Simulation summary

bare Pd(111) surface, surface Pd atom (bonded to 9 Pd, and to O of the adsorbate; 0.1 Å above the adsorbate-free surface's top heavy atom) beside intact adsorbed MeOH, coverage 0.95 × 10¹⁴ cm⁻² by r2SCAN ΔSCF on r2SCAN+rVV10 geometries → Pd 3d5/2 binding energy (referenced to the Fermi level, calibrated to one measured line) 334.97 eV, Pd 3d5/2 binding energy shift relative to the substrate peak -0.11 eV, Pd 3d5/2 BE shift from the substrate line (initial-state part only) -0.09 eV, final-state component of the Pd 3d5/2 CLS (referenced to the substrate line) -0.02 eV